Calculated properties

[r2SCAN+U] Ba3Fe2TeO9 (P63mc): electron mass (in the ab plane) = 3.2 m_e
[r2SCAN] K6PbF8 (R-3): electron mass (in the ab plane) = 1.3 m_e, electron mass (along c) = 2.9 m_e
[r2SCAN+rVV10] Rb2Ce2NpS6 (C2/m): electron mass (along b) = 10 m_e, electron mass (at 4° from a) = 30 m_e
[r2SCAN] monoclinic In₂GeS₄ (C2/m): electron mass (at 4° from a) = 0.18 m_e, electron mass (along b) = 0.37 m_e, electron mass (at 4° from the normal to the ab plane) = 0.44 m_e
[r2SCAN+rVV10] monoclinic TbSb₃S₆ (P2₁/m): electron mass (along b) = 0.34 m_e, electron mass (at 5° from c) = 0.56 m_e, electron mass (at 5° from the normal to the bc plane) = 2.7 m_e
[r2SCAN+rVV10] triclinic C₁₇H₁₄NOP (P1̄): electron mass (at 5° from b) = 2.3 m_e, electron mass (at 18° from c) = 11 m_e, electron mass (at 11° from the normal to the bc plane) = 24 m_e
[r2SCAN+rVV10] C3H6P2O3 (Pmn21): electron mass (along c) = 2.1 m_e, electron mass (along a) = 2.9 m_e, electron mass (along b) = 3.1 m_e
[r2SCAN+rVV10] monoclinic K₂LaAcTe₄ (P2/m): electron mass (at 13° from a) = 0.52 m_e, electron mass (along b) = 0.58 m_e, electron mass (at 13° from the normal to the ab plane) = 0.70 m_e
[r2SCAN] trigonal PrGdAg₂O₄ (P3̄m1): electron mass (in the ab plane) = 0.87 m_e, electron mass (along c) = 0.42 m_e
[r2SCAN+rVV10] monoclinic Cs₈Au₃I₄ (C2/m): electron mass (along b) = 0.62 m_e, electron mass (at 18° from c) = 1.2 m_e, electron mass (at 18° from the normal to the bc plane) = 1.8 m_e
[r2SCAN+U+rVV10] rhombohedral CsBiMn₂Br₈ (R32): electron mass (in the ab plane) = 4.4 m_e, electron mass (along c) = 19 m_e
[r2SCAN] orthorhombic La₄N₂S₃ (Pnnm): electron mass (along a) = 0.65 m_e, electron mass (along b) = 1.1 m_e, electron mass (along c) = 1.9 m_e